Calculated properties

gaseous MoCpMe⁻, doublet, anion of: (cyclopentadienyl)(methyl)molybdenum by ωB97X-D3(BJ) => zero-point energy 3.275 eV
TiN(111) terminated by a full O overlayer where the next N plane would sit, with one H per three O, tricarbonyl(cycloheptatriene)molybdenum adsorbed, 0.93 nm² cell, gas at 10 Pa by transition-state theory on rev-vdW-DF2//r²SCAN+rVV10 (remark: not checked against measurements) => log10 of the equilibrium fractional coverage by the intact molecule, ignoring reactions (250 °C) -7.2
gas-phase dissociative electron attachment e⁻ + dmamp → (CH3)2NCH2C(CH3)2 + O⁻, parent molecule: 1-dimethylamino-2-methyl-2-propoxyl radical by PBE0-D3(BJ)//ωB97X-D3(BJ) (remark: not checked against measurements) => thermochemical threshold energy at 0 K 2.56 eV
[La(NO3)(H2O)7]2+ (solvent: water), square antiprismatic, singlet, ligand bound by 1 O; ligand, in any protonation state: nitrate by B3LYP-D4/C-PCM with 12 explicit outer waters => mean bond length from La to the ligand's O 2.692 Å, mean bond length from La to water 2.624 Å, number of hydrogen bonds donated to the outer waters 12, number of hydrogen bonds accepted from the outer waters 4
C_Pd in Pd(100) (site depth 3.9 Å), C relaxes off the site by BEEF-vdW on rescaled rev-vdW-DF2 geometries (remark: the same calculation in rev-vdW-DF2 missed its lab check on pure metals) => substitution energy (C taken from gaseous CH4 minus 2 H2, Pd returned to solid Pd) 2.46 eV
gas-phase EI fragmentation MoH2F + e⁻ → [MoHF]⁺ + H + 2e⁻ by ωB97M-V//ωB97X-D3(BJ) (remark: not checked against measurements) => thermochemical threshold energy at 0 K 11.03 eV
Co(0001) with a terrace F density of 4.8 per nm², etch step *CoF + *F → CoF2(g) (the Co is an adatom, and takes F from the terrace), 0.84 nm² cell by RPBE//r²SCAN+rVV10 (remark: not checked against measurements; the open-shell product is less sure) => overall barrier (largest rise from any state to a later one, desorption included) 1.63 eV
NH3-facilitated water attack on cluster-modeled SiGe (Ge(SiH3)(OH)2-SiH3) with Ge-Si bond rupture in an aqueous medium, 3 further explicit waters, etchant at 1 mol/L, associative path by ωB97M-V/C-PCM//B3LYP-D4 (remark: this method missed its lab check; the vibrations don't confirm a saddle) => Gibbs energy of the second transition state relative to the separated reactants (Ge-Si breaks, 25 °C) 106.1 kJ/mol
Mo_3 on Cl-terminated Si(100)-(2×1), one Cl per dimer atom, lowest form found, including any reaction with the surface by rev-vdW-DF2 (remark: the same calculation in r2SCAN+rVV10 missed its lab check; it reacts with the surface, and a lower structure may well be missing) => energy per atom relative to the bulk metal 1.58 eV, binding energy per atom against free atoms (positive if bound) 5.18 eV
Ga-P bond oxidation in an aqueous medium with H2O2 as the oxidizing agent (GaP represented by a Ga(OH)2(H2O)-PH2 cluster), 3 further explicit waters, etchant at 1 mol/L, multistep oxidation by ωB97M-V/C-PCM//B3LYP-D4 (remark: this method missed its lab check; probably too high, as this functional overestimates saddles with a long O-O bond; the metal has fewer neighbors than in many solids, so may react far more easily than its film; the metal may hold too few waters; ωB97M-V's barriers on metals are below measured ones) => Gibbs energy barrier at 25 °C (largest rise from the reactants or any minimum reached first) 122.6 kJ/mol, log10 of the Eyring rate per bond in s⁻¹ (25 °C, 1 mol/L of etchant) -8.7
Pt5CdAs (space group P4/mmm, No. 123), r2SCAN structure by HSE06 hybrid DFT => mean Fermi velocity 7.65 ×10⁵ m/s
the gas-phase dissociation NiPr → iPr + N, parent molecule: isopropylnitrene by ωB97M-V//ωB97X-D3(BJ) (remark: not checked against measurements) => bond dissociation energy at 0 K 3.14 eV
cyclo[C(CH2CH3)(SiH2)CHCHCHCH] adsorbed on Si-terminated IrSi(011) (axes b < a < c) by rev-vdW-DF2 => shortest bond from adsorbate Si to surface Ir 2.36 Å, shortest bond from adsorbate H to surface Ir 1.85 Å, shortest bond from adsorbate C to surface Si 1.93 Å, shortest bond from adsorbate C to surface Ir 2.40 Å, longest C-C bond length within the adsorbate 1.59 Å, C-Si bond length within the adsorbate 1.93 Å
In_3 cluster adsorbed on W(110), lowest form found, unreacted with the surface by DFT (PBEsol) (remark: the same calculation in r2SCAN+rVV10 missed its lab check) => binding energy per atom against isolated adatoms (positive if bound) 0.18 eV, energy to detach one atom as an isolated adatom 0.29 eV, binding energy per atom against free atoms (positive if bound) 3.49 eV
a shorted capacitor of polar (Pca21) Hf0.5Zr0.5O2 (001) between Ti-ended TiN(111) electrodes, 8 cation planes thick, ordered alloy, rock-salt TiN strained to fit the film, abrupt single-domain model, polarization counted from cubic fluorite, with 1/2 F added for each outermost cation at its top interface, at the top electrode by spin-polarized r²SCAN+rVV10 on geometries relaxed without spin (remark: the same calculation in r2SCAN+rVV10 missed its lab check; sensitive to spin; includes any change in the interface's bonding) => change in the electron barrier on polarization switching (pointing away from the electrode minus toward it) -0.19 eV
CHCHCHCC/Ru(10-11) adsorption system by optB88-vdW//rev-vdW-DF2 (remark: the same calculation in rev-vdW-DF2 missed its lab check) => formation energy (against CH4(g) and H2(g)) 4.24 eV
SnF4(001), reaction Sn* + 4 F* + 2 Hacac(g) → Sn vacancy + SnF2(acac)2(g) + 2 HF(g) at a top Sn atom (originally bonded to 6 F), 1.65 nm² cell by RPBE//r²SCAN+rVV10 (remark: r2SCAN+rVV10 missed its lab check on which materials etch) => overall reaction energy per atom removed 1.22 eV
rutile germanium(IV) oxide (space group P42/mnm, No. 136), Ag_Ge defect, in its lowest form at each charge by HSE06 hybrid DFT (remark: not checked against measurements) => transition level above valence band (0/-1) 1.48 eV, pressure coefficient of the transition level's height above the valence band (0/-1) 11 meV/GPa, pressure coefficient of the transition level's depth below the conduction band (0/-1) 42 meV/GPa
vacuum-separated HfO2 (001) slab containing 2 cation planes and constructed from the tetragonal structure (space group P42/nmc), indexed on a 3.6 × 3.6 × 5.2 Å cell, with 2 × (O replaced by 2 F) on each face per 25 Å² cell by one-shot HSE06 on r²SCAN+rVV10 orbitals and geometries (remark: not checked against measurements) => energy of the crystal that it was cut from relative to the bulk monoclinic (P21/c) phase 155.5 meV per cation
polar orthorhombic (Pca21) ZrO2 with N on 3.12% of the anion sites and H on 3.12% of the anion sites, stress-free, Zr32O60N2H2 cell by DFT (PBEsol) (remark: not checked against measurements) => Hill bulk modulus 210 GPa, Hill shear modulus 100 GPa
otherwise hydrogen-terminated Ge(001) 2x1 surface, reaction Ge2H6(g) → GeH3* + GeH3* (dissociative adsorption) at the two atoms of one dimer (bare Ge and bare Ge), 2.56 nm² cell by RPBE//r²SCAN+rVV10 (remark: not checked against measurements; other bonds change too; the product isn't quite the equation's) => reaction energy (from the separated reactants to the product) 0.23 eV
(110) ZnF2 with one additional ZnF2 unit, reaction Zn* + F* + Sn(acac)2(g) → Zn(acac)* + SnF(acac)(g) at the added Zn atom (originally bonded to 5 F), 1.65 nm² cell by HSE06-D3(BJ)//r²SCAN+rVV10 (remark: not checked against measurements) => reaction energy of the ligand's uptake -1.19 eV
dissociative (e,2e) reaction of gas-phase NiI2 leading to neutral NiI and the I⁺ ion by r²SCAN-D4//ωB97X-D3(BJ) (remark: not checked against measurements; includes a large, rough spin-orbit shift) => thermochemical threshold energy at 0 K 13.39 eV
the reaction 1/2 [RhCl3]2(g) + 3/2 SiH4(g) → Rh(s) + 3/2 SiCl2(g) + 3 H2(g) by RPBE//rev-vdW-DF2 (remark: this method missed its lab check, putting depositions too far uphill) => electronic reaction energy -1.72 eV, reaction free energy with each gas at 1 bar (200 °C) -3.35 eV, reaction free energy with each gas at 1 bar (300 °C) -3.65 eV, reaction free energy with each gas at 1 bar (400 °C) -3.96 eV
amorphous indium-gallium oxide (1:1 In:Ga), O atom (bonded to 3 In and 1 Ga at 2.11 to 2.20 Å), defect-free, quenched sample 2 by LAK on r²SCAN geometries (remark: such values missed their lab check; a learned potential made the glass) => quadrupole coupling C_Q of ¹⁷O -2.34 MHz
NaTl-type LiCd (space group Fd-3m, No. 227), r2SCAN structure by LAK + Boltzmann transport with a constant mean free path (remark: the same calculation in r2SCAN missed its lab check) => ordinary weak-field Hall coefficient at 295 K (negative if electron-like) 0.678 ×10⁻¹⁰ m³/C
copper (space group Fm-3m, No. 225), substitutional La on the Cu site at the maximum of the generalized stacking fault energy (GSFE) curve for 1/6[11-2] slip on the (111) plane by r2SCAN meta-GGA => Bader charge of La (on the site nearest the fault plane) 1.12 e, distance from La to its nearest atom (on the site nearest the fault plane) 2.661 Å, Bader charge of La (far from the fault) 1.09 e, distance from La to its nearest atom (far from the fault) 2.685 Å, relaxation volume (far from the fault) 22.4 Å³
gaseous Ir(MeCp)(CO), name: carbonyl(methylcyclopentadienyl)iridium by ωB97M-V//ωB97X-D3(BJ) (remark: a ground state's spin is unsure) => ground-state spin multiplicity 3
perovskite SrTiO3, (110) film at -0.5% biaxial strain, space group C2/m, pseudocubic axes a ≤ b, single domain at 0 K and fixed strain by DFT-LDA (remark: the same calculation in r2SCAN+rVV10 missed its lab check; functionals disagree on whether it's polar; omits the quantum motion that keeps real SrTiO3 non-polar) => mean static permittivity 440, static permittivity normal to the film 450, static permittivity along a 530, static permittivity along b 406, static permittivity along c 381
thermal ALD of Al3Ta on Al-terminated Al3Ta(110) from TaCp(CO)4, then Al(N(CH3)2)3, then H2, doses: 10 Pa for 2 s then 100 Pa for 10 s then 100 Pa for 10 s, with 5 s purges by a mean-field microkinetic model on r²SCAN+rVV10//rev-vdW-DF2 (worse than guessing on published processes) (remark: this model missed its lab check; the model has no sink for the precursor's carbon, so any that stays limits growth; no growth of Al3Ta, with solid AlN favoured; that may be false, as this functional puts deposition too far uphill; the co-reactant alone keeps depositing its own metal; not yet steady) => net Al growth per cycle (400 °C) 0.11 atoms/nm², net Ta growth per cycle (400 °C) 0.00 atoms/nm²
lutetium-doped tetragonal HfO2 (space group P42/nmc) with Lu on 18.8% of its cation sites and compensating vacancies on 4.69% of its O sites, stress-free, one quasi-random Hf26Lu6O61 cell by HSE06 on r²SCAN+rVV10 geometries (remark: the same calculation in r2SCAN+rVV10 missed its lab check; the polar phase is strongly distorted; a more distorted form of the stress-free polar phase is lower; the tetragonal cell is distorted, and is tetragonal only on average; nearer to cubic than to tetragonal) => energy relative to the polar Pca21 phase -33.9 meV per formula unit
β-Si3N4(0001) with 6.0 F and 6.0 NH per nm², etch step (*N)SiF3 + *Si-F → *N-*Si + SiF4(g), where the two that stay were already bonded before the step (SiF4 leaving, with a neighbour's F; once the site has reacted with 2 HF), 1.50 nm² cell by ωB97M-V//r²SCAN+rVV10 with a CCSD(T) cluster correction (remark: r2SCAN+rVV10 missed its lab check on barriers; a higher saddle may lie on the way; the product is barely a minimum; the saddle covers only part of the step) => reverse barrier (from the adsorbed products) 0.06 eV